Simulation summary

Compound; Case; Theory; Remark; Result
HF2⁻ attack on a Si(GeH3)(OH)2-GeH3 cluster representing SiGe with Si–Ge bond rupture in aqueous medium; 4 extra explicit H2O, [etchant] = 1 M, associative pathway; r2SCAN-D4/SMD//B3LYP-D4; this method missed its lab check; "Gibbs energy of the reactant complex relative to the separated reactants (25 °C) 2.8 kJ/mol; Gibbs energy of the first transition state relative to the separated reactants (Si-F forms, 25 °C) 36.8 kJ/mol; Gibbs energy of the first intermediate relative to the separated reactants (adduct, 25 °C) 21.4 kJ/mol; Gibbs energy of the second transition state relative to the separated reactants (Si-Ge breaks, 25 °C) 26.9 kJ/mol; Gibbs energy of the second intermediate relative to the separated reactants (with the bond broken and a new group on the center, 25 °C) 5.4 kJ/mol; Gibbs energy of the third transition state relative to the separated reactants (2 H transfers, 25 °C) 0.9 kJ/mol"
aqueous-phase scission of the tungsten–oxygen bond in WO2(OH)-OWO2OH (a molecular model for WO3) by H3PO4; 6 additional explicit water molecules, 1 M etchant, pathway in which the metal first binds the incoming group; r2SCAN-D4/SMD//B3LYP-D4; "this method missed its lab check; includes the metal's uptake of water; the metal may hold too few waters; forms with a further bridge, which can be much lower, were left out"; "Gibbs energy of the reactant complex relative to the separated reactants (25 °C) -58.3 kJ/mol; Gibbs energy of the first transition state relative to the separated reactants (W-O forms, 25 °C) -34.9 kJ/mol; Gibbs energy of the intermediate relative to the separated reactants (with the bond whole and a new group other than water on the metal, 25 °C) -60.8 kJ/mol; Gibbs energy of the product complex relative to the separated reactants (25 °C) -51.0 kJ/mol"
Si–N bond-breaking reaction between OH⁻ and a cluster mimicking silicon nitride (Si(OH)3-NHSiH3) under aqueous conditions; 4 extra explicit H2O, [etchant] = 1 M, associative pathway; PBE0-D3(BJ)/SMD//B3LYP-D4; this method missed its lab check; "Gibbs energy of the reactant complex relative to the separated reactants (25 °C) -21.2 kJ/mol; Gibbs energy of the first transition state relative to the separated reactants (Si-O forms and H transfer, 25 °C) 43.2 kJ/mol; Gibbs energy of the first intermediate relative to the separated reactants (adduct, 25 °C) 17.0 kJ/mol; Gibbs energy of the second transition state relative to the separated reactants (H transfer, 25 °C) 42.8 kJ/mol; Gibbs energy of the second intermediate relative to the separated reactants (adduct, 25 °C) 29.8 kJ/mol; Gibbs energy of the product complex relative to the separated reactants (25 °C) -46.8 kJ/mol"
the aqueous cleavage of the Si-N bond of Si(OH)3-NHSiH3 (a cluster model of silicon nitride) by HF; 1 further explicit water, etchant at 1 mol/L, associative path; ωB97M-V/C-PCM//B3LYP-D4; this method missed its lab check; "Gibbs energy of the reactant complex relative to the separated reactants (25 °C) 23.3 kJ/mol; Gibbs energy of the first transition state relative to the separated reactants (Si-F forms, 25 °C) 65.5 kJ/mol; Gibbs energy of the intermediate relative to the separated reactants (adduct, 25 °C) -14.8 kJ/mol; Gibbs energy of the second transition state relative to the separated reactants (Si-N breaks, 25 °C) -14.8 kJ/mol; Gibbs energy of the product complex relative to the separated reactants (25 °C) -37.4 kJ/mol"
aqueous cleavage of the Si-N bond of Si(SiH3)2(NH2)-NHSiH3 (a cluster model of silicon-rich nitride) by F⁻; 3 extra explicit H2O, [etchant] = 1 M, associative pathway; ωB97M-V/C-PCM//B3LYP-D4; this method missed its lab check; "Gibbs energy of the reactant complex relative to the separated reactants (25 °C) 32.7 kJ/mol; Gibbs energy of the first transition state relative to the separated reactants (Si-F forms, 25 °C) 36.4 kJ/mol; Gibbs energy of the first intermediate relative to the separated reactants (adduct, 25 °C) 31.7 kJ/mol; Gibbs energy of the second transition state relative to the separated reactants (H transfer, 25 °C) 72.0 kJ/mol; Gibbs energy of the second intermediate relative to the separated reactants (adduct, 25 °C) 75.2 kJ/mol; Gibbs energy of the product complex relative to the separated reactants (25 °C) 11.8 kJ/mol"
neutral Ta–O bond hydrolysis in TaO(OH)2–OTaO(OH)2 (Ta2O5 cluster model) in water; without additional explicit water molecules, etchant 1 mol L⁻¹, hydrolysis route; ωB97M-V/C-PCM//B3LYP-D4; "this method missed its lab check; includes the metal's uptake of water; the metal may hold too few waters; forms with a further bridge, which can be much lower, were left out"; "Gibbs energy of the reactant complex relative to the separated reactants (25 °C) -22.7 kJ/mol; Gibbs energy of the transition state relative to the separated reactants (Ta-O breaks, 25 °C) 32.1 kJ/mol; Gibbs energy of the product complex relative to the separated reactants (25 °C) 11.8 kJ/mol"
neutral Si–O bond hydrolysis in Si(OH)2F–OSiH3 (SiO2 cluster model) in water; no additional explicit waters, 1 M etchant, associative pathway; ωB97M-V/C-PCM//B3LYP-D4; this method missed its lab check; "Gibbs energy of the reactant complex relative to the separated reactants (25 °C) 6.0 kJ/mol; Gibbs energy of the first transition state relative to the separated reactants (Si-O forms, 25 °C) 39.5 kJ/mol; Gibbs energy of the intermediate relative to the separated reactants (adduct, 25 °C) 40.2 kJ/mol; Gibbs energy of the second transition state relative to the separated reactants (Si-O breaks and H transfer, 25 °C) 125.2 kJ/mol; Gibbs energy of the product complex relative to the separated reactants (25 °C) 25.2 kJ/mol"
wet-chemical step in which aqueous OH⁻ breaks the Si-Cl bond on post-halogen-etch silicon (modeled as the cluster Si(SiH3)3-Cl); 4 extra explicit H2O, [etchant] = 1 M, associative pathway; ωB97M-V/C-PCM//B3LYP-D4; this method missed its lab check; "Gibbs energy of the reactant complex relative to the separated reactants (25 °C) 23.9 kJ/mol; Gibbs energy of the intermediate relative to the separated reactants (adduct, 25 °C) 0.3 kJ/mol; Gibbs energy of the product complex relative to the separated reactants (25 °C) -84.7 kJ/mol"
the aqueous cleavage of the Ge-Se bond of GeH2(OH)-SeGeH3 (a cluster model of GeSe) by HCl; 3 further explicit waters, etchant at 1 mol/L, its parts already together, associative path; r2SCAN-D4/SMD//B3LYP-D4; this method missed its lab check; "Gibbs energy of the reactant complex relative to the separated reactants (25 °C) 11.3 kJ/mol; Gibbs energy of the intermediate relative to the separated reactants (adduct, 25 °C) 41.6 kJ/mol; Gibbs energy of the second transition state relative to the separated reactants (Ge-Se breaks, 25 °C) 58.8 kJ/mol; Gibbs energy of the product complex relative to the separated reactants (25 °C) 35.2 kJ/mol"
Si(SiH3)3-H + F⁻ (aqueous Si-H cleavage, Si cluster model); 6 extra explicit H2O, [etchant] = 1 M, associative pathway; ωB97M-V/C-PCM//B3LYP-D4; this method missed its lab check; "Gibbs energy of the reactant complex relative to the separated reactants (25 °C) 30.1 kJ/mol; Gibbs energy of the first transition state relative to the separated reactants (Si-F forms, 25 °C) 58.4 kJ/mol; Gibbs energy of the intermediate relative to the separated reactants (adduct, 25 °C) 55.6 kJ/mol; Gibbs energy of the second transition state relative to the separated reactants (Si-H breaks and H transfer, 25 °C) 118.7 kJ/mol; Gibbs energy of the product complex relative to the separated reactants (25 °C) -4.0 kJ/mol"
aqueous acid attack by H3O⁺ on cluster-modeled SiO2 (SiF3-OSiH3) with hydrolytic Si-O bond rupture; 6 extra explicit H2O, [etchant] = 1 M, associative pathway; r2SCAN-D4/SMD//B3LYP-D4; "this method missed its lab check; probably too high, as the hydronium must stay beside the bond"; "Gibbs energy of the reactant complex relative to the separated reactants (25 °C) 25.2 kJ/mol; Gibbs energy of the first transition state relative to the separated reactants (Si-O forms, 25 °C) 34.5 kJ/mol; Gibbs energy of the first intermediate relative to the separated reactants (adduct, 25 °C) 20.1 kJ/mol; Gibbs energy of the second intermediate relative to the separated reactants (adduct, 25 °C) 16.6 kJ/mol; Gibbs energy of the third transition state relative to the separated reactants (H transfer, 25 °C) 29.7 kJ/mol; Gibbs energy of the third intermediate relative to the separated reactants (adduct, 25 °C) 31.7 kJ/mol"
aqueous cleavage of the Si-B bond of SiH2(OH)-BH3⁻ (a cluster model of boron-doped silicon) by OH⁻ with N(CH3)4⁺; explicit solvation by 3 extra waters, 1 molar etchant in preassociated form, direct channel, not via an adduct; PBE0-D3(BJ)/SMD//B3LYP-D4; this method missed its lab check; "Gibbs energy of the reactant complex relative to the separated reactants (25 °C) 7.1 kJ/mol; Gibbs energy of the first transition state relative to the separated reactants (H transfer, 25 °C) 134.0 kJ/mol; Gibbs energy of the intermediate relative to the separated reactants (with the bond whole, 25 °C) 68.3 kJ/mol; Gibbs energy of the second transition state relative to the separated reactants (Si-O forms, Si-B breaks and 2 H transfers, 25 °C) 116.0 kJ/mol; Gibbs energy of the product complex relative to the separated reactants (25 °C) -95.5 kJ/mol"
wet-etch step in which HF in water breaks the Si–Si bond of the Si(OH)3-Si(OH)3 model of silicon; 3 extra explicit H2O, [etchant] = 1 M, associative pathway; ωB97M-V/SMD//B3LYP-D4; this method missed its lab check; "Gibbs energy of the reactant complex relative to the separated reactants (25 °C) 23.4 kJ/mol; Gibbs energy of the first transition state relative to the separated reactants (Si-F forms, 25 °C) 51.3 kJ/mol; Gibbs energy of the first intermediate relative to the separated reactants (adduct, 25 °C) 39.1 kJ/mol; Gibbs energy of the second transition state relative to the separated reactants (Si-Si breaks, 25 °C) 79.5 kJ/mol; Gibbs energy of the second intermediate relative to the separated reactants (with the bond broken and a new group on the center, 25 °C) 46.0 kJ/mol; Gibbs energy of the third transition state relative to the separated reactants (2 H transfers, 25 °C) 58.5 kJ/mol"
oxidation of the Si-Si bond in the silicon cluster model SiH2(OH)-SiH3 by aqueous H2O2/NH3; multi-step oxidation pathway, 3 extra explicit waters, 1 mol L⁻¹ pre-associated etchant; LC-ωPBE-D3(BJ)/SMD//B3LYP-D4; this method missed its lab check; "Gibbs energy of the reactant complex relative to the separated reactants (25 °C) 17.6 kJ/mol; Gibbs energy of the first transition state relative to the separated reactants (Si-O forms and H transfer, 25 °C) 38.6 kJ/mol; Gibbs energy of the intermediate relative to the separated reactants (adduct, 25 °C) 36.2 kJ/mol; Gibbs energy of the second transition state relative to the separated reactants (Si-O forms, Si-Si breaks, O-O breaks and H transfer, 25 °C) 71.2 kJ/mol; Gibbs energy of the product complex relative to the separated reactants (25 °C) -508.4 kJ/mol"
Si–N bond-breaking reaction between HF2⁻ and a cluster mimicking silicon nitride (Si(OH)3-NH2) under aqueous conditions; 6 extra explicit H2O, [etchant] = 1 M, associative pathway; PBE0-D3(BJ)/SMD//B3LYP-D4; this method missed its lab check; "Gibbs energy of the reactant complex relative to the separated reactants (25 °C) -9.2 kJ/mol; Gibbs energy of the first transition state relative to the separated reactants (Si-F forms, 25 °C) 24.7 kJ/mol; Gibbs energy of the intermediate relative to the separated reactants (adduct, 25 °C) -26.4 kJ/mol; Gibbs energy of the second transition state relative to the separated reactants (Si-N breaks, 25 °C) -17.9 kJ/mol; Gibbs energy of the product complex relative to the separated reactants (25 °C) -49.6 kJ/mol"
the aqueous cleavage of the Zr-N bond of ZrF3-NH2 (a cluster model of the oxidised surface of a nitride of Zr) by acid hydrolysis with H3O⁺; 3 further explicit waters, etchant at 1 mol/L, hydrolysis; LC-ωPBE-D3(BJ)/SMD//B3LYP-D4; "this method missed its lab check; includes the metal's uptake of water; the metal may hold too few waters"; "Gibbs energy of the reactant complex relative to the separated reactants (25 °C) -149.6 kJ/mol; Gibbs energy of the transition state relative to the separated reactants (Zr-N breaks and H transfer, 25 °C) -101.4 kJ/mol; Gibbs energy of the product complex relative to the separated reactants (25 °C) -168.7 kJ/mol"